wurtzite aluminium arsenide in No. 186, (11-20)-oriented surface, slab thickness = 10.0 Å
functional: PBEsol
average nearest-neighbor distance ⟨d_NN⟩: 2.435 Å
extent of the slab's atomic coordinates along the surface normal: 8.424 Å
minimum distance between any two atoms: 2.403 Å